compound	system	method	remark	outward kinetic energy of the emitted fluorine atom far from the surface, estimated for a recoil of 7.522 eV [eV]
TiN(100) with each replaced N exchanged for 3 F, 8.4 per nm², starting from the bare surface	recoil ejection of F from the surface, kick along the outward normal to the F atom, which has 1 F-Ti bond to the surface and is outermost, 0.71 nm² cell at 0 K	r2SCAN molecular dynamics	not checked against measurements; the fragment may still share charge with the slab where its flight was stopped	0.17